Computed values

## Co$_{6}$FeMn (#123)
MACE-MPA-0 (machine-learned potential) results
elastic constant C44: 112.5 GPa

## tetragonal AlBi₂Ga (P-4m2, No. 115), at the lattice parameters of GaAlSb₂
r²SCAN+rVV10 results
remark: doubtful
elastic constant C44: 26.33 GPa
Poisson's ratio (Hill average): 0.369
longitudinal speed of sound in a polycrystal: 3.593 km/s
transverse speed of sound in a polycrystal: 1.639 km/s
elastic Debye temperature: 179.4 K

## C$_{2}$TaV (#123), lattice fixed to that of TaNbC$_{2}$
PET-OMat-S (machine-learned potential) results
elastic constant C44: 137.9 GPa
Poisson's ratio (Hill average): 0.215
longitudinal speed of sound in a polycrystal: 6.460 km/s
transverse speed of sound in a polycrystal: 3.893 km/s
elastic Debye temperature: 570.7 K

## Bi$_{2}$CCa$_{3}$Ti (#187)
SevenNet-l3i5 (machine-learned potential) results
elastic constant C44: 21.84 GPa
highest zone-centre vibration of the computed cell: 400.6 cm⁻¹

## MgOTe (#146)
MACE-MPA-0 (machine-learned potential) results
elastic constant C44: 15.76 GPa
Poisson's ratio (Hill average): 0.406
longitudinal speed of sound in a polycrystal: 3.617 km/s
transverse speed of sound in a polycrystal: 1.437 km/s
elastic Debye temperature: 185.5 K

## Ru (elemental ruthenium) (#225)
SCAN results
elastic constant C44: 275.4 GPa
Poisson's ratio (Hill average): 0.245
longitudinal speed of sound in a polycrystal: 6.941 km/s
transverse speed of sound in a polycrystal: 4.035 km/s
elastic Debye temperature: 564.6 K
experiment: Ru (P63/mmc): longitudinal speed of sound 6530 m/s; Ru (hcp, P63/mmc): Poisson's ratio 0.25, transverse speed of sound 3740 m/s; Ru (hexagonal, P63/mmc): Debye temperature 600 K (approximate)

## Mg$_{2}$O$_{6}$SiTi (#146)
MACE-MPA-0 (machine-learned potential) results
elastic constant C44: 77.13 GPa
Poisson's ratio (Hill average): 0.264
longitudinal speed of sound in a polycrystal: 8.852 km/s
transverse speed of sound in a polycrystal: 5.015 km/s
elastic Debye temperature: 776.1 K

## Al$_{2}$CuNi (#123)
PET-OMat-S (machine-learned potential) results
elastic constant C44: 99.98 GPa
Poisson's ratio (Hill average): 0.321
longitudinal speed of sound in a polycrystal: 6.026 km/s
transverse speed of sound in a polycrystal: 3.092 km/s
elastic Debye temperature: 443.4 K

## BeMg$_{3}$O$_{4}$ (#121)
PET-OMat-S (machine-learned potential) results
elastic constant C44: 97.76 GPa
Poisson's ratio (Hill average): 0.271
longitudinal speed of sound in a polycrystal: 8.945 km/s
transverse speed of sound in a polycrystal: 5.015 km/s
elastic Debye temperature: 752.5 K

## calcite-type aluminium orthoborate
PET-OMat-S (machine-learned potential) results
elastic constant C44: 93.09 GPa
Poisson's ratio (Hill average): 0.240
longitudinal speed of sound in a polycrystal: 10.24 km/s
transverse speed of sound in a polycrystal: 5.992 km/s
elastic Debye temperature: 983.4 K

## NaPd$_{10}$Y (#191)
SevenNet-l3i5 (machine-learned potential) results
elastic constant C44: 38.69 GPa

## WMo3N4 (P-3m1)
PET-MAD-S 1.6 (machine-learned potential) results
elastic constant C44: 166.4 GPa
Poisson's ratio (Hill average): 0.264
longitudinal speed of sound in a polycrystal: 6.700 km/s
transverse speed of sound in a polycrystal: 3.796 km/s
elastic Debye temperature: 583.0 K

## ZrN (Fm-3m), on the lattice of TiN
r²SCAN results
elastic constant C44: 130.1 GPa
Poisson's ratio (Hill average): 0.327
longitudinal speed of sound in a polycrystal: 10.38 km/s
transverse speed of sound in a polycrystal: 5.261 km/s
elastic Debye temperature: 828.4 K
experiment: unstrained ZrN (B1, Fm-3m): Debye temperature 515 K (calorimetric, computed per mole of metal atoms only, low-temperature specific heat)

## AlInN$_{4}$Sc$_{2}$ (#156)
PET-OMat-S (machine-learned potential) results
elastic constant C44: 58.00 GPa

## Mn2Hg2S3Se (R3m)
MACE-MPA-0 (machine-learned potential) results
remark: not the ground state
elastic constant C44: 9.53 GPa
Poisson's ratio (Hill average): 0.377
longitudinal speed of sound in a polycrystal: 3.243 km/s
transverse speed of sound in a polycrystal: 1.442 km/s
elastic Debye temperature: 164.4 K

## Sb$_{2}$Te$_{3}$ (antimony tritelluride) (#166)
revPBE+D3 results
elastic constant C44: 23.13 GPa

## AlGa$_{2}$Sb$_{3}$ (#119)
MACE-MPA-0 (machine-learned potential) results
elastic constant C44: 35.10 GPa
Poisson's ratio (Hill average): 0.283
Vickers hardness (empirical estimate): 3.866 GPa
longitudinal speed of sound in a polycrystal: 4.141 km/s
transverse speed of sound in a polycrystal: 2.277 km/s
elastic Debye temperature: 243.7 K

## Ca$_{2}$CdMgO$_{4}$ (#156)
PET-OMat-S (machine-learned potential) results
elastic constant C44: 55.85 GPa
Poisson's ratio (Hill average): 0.345
longitudinal speed of sound in a polycrystal: 6.002 km/s
transverse speed of sound in a polycrystal: 2.918 km/s
elastic Debye temperature: 392.2 K

## Si$_{2}$SrTi$_{2}$ (#164)
PET-OMat-S (machine-learned potential) results
elastic constant C44: 28.70 GPa

## GeNb$_{2}$ (#164)
PET-OMat-S (machine-learned potential) results
elastic constant C44: 46.25 GPa
Poisson's ratio (Hill average): 0.408
longitudinal speed of sound in a polycrystal: 4.970 km/s
transverse speed of sound in a polycrystal: 1.961 km/s
elastic Debye temperature: 250.2 K

## MoS$_{2}$Te$_{2}$W (#187)
PBE+D3(BJ) results
remark: doubtful
elastic constant C44: 27.89 GPa
Poisson's ratio (Hill average): 0.291

## BAlSb2 (R3m)
PBE results
elastic constant C44: 36.31 GPa
Poisson's ratio (Hill average): 0.232
Vickers hardness (empirical estimate): 6.094 GPa
longitudinal speed of sound in a polycrystal: 4.886 km/s
transverse speed of sound in a polycrystal: 2.888 km/s
elastic Debye temperature: 329.6 K

## CdMn2ZnTe4 (R3m)
SevenNet-l3i5 (machine-learned potential) results
elastic constant C44: 11.47 GPa

## SbAlSe2Te (R3m)
PET-OMAD-S+D3(BJ) (machine-learned potential) results
elastic constant C44: 22.61 GPa
Poisson's ratio (Hill average): 0.304

## FeO$_{7}$Sr$_{3}$W (#107)
SevenNet-l3i5 (machine-learned potential) results
elastic constant C44: 49.61 GPa
Poisson's ratio (Hill average): 0.286
longitudinal speed of sound in a polycrystal: 5.586 km/s
transverse speed of sound in a polycrystal: 3.059 km/s
elastic Debye temperature: 418.8 K

## PdW$_{6}$Zn (#123)
PET-OMAD-S (machine-learned potential) results
elastic constant C44: 168.8 GPa

## CuGaO2 (P3m1)
MACE-MPA-0 (machine-learned potential) results
elastic constant C44: 8.70 GPa

## BiFe$_{2}$O$_{6}$Ru (#146)
SevenNet-0 (machine-learned potential) results
elastic constant C44: 39.93 GPa
Poisson's ratio (Hill average): 0.351
longitudinal speed of sound in a polycrystal: 4.816 km/s
transverse speed of sound in a polycrystal: 2.308 km/s
elastic Debye temperature: 336.6 K

## NbWAl10 (P312)
PET-OMat-S (machine-learned potential) results
elastic constant C44: 106.2 GPa

## CaO$_{3}$Sr$_{2}$ (#164)
rigid-ion Morse (force field) results
elastic constant C44: 65.93 GPa
Poisson's ratio (Hill average): 0.270
longitudinal speed of sound in a polycrystal: 5.742 km/s
transverse speed of sound in a polycrystal: 3.224 km/s
elastic Debye temperature: 425.9 K

## S$_{2}$TeZn$_{3}$ (#156)
Stillinger-Weber (force field) results
elastic constant C44: 27.21 GPa

## SrCaPBr (P4/mmm)
WC results
elastic constant C44: 20.41 GPa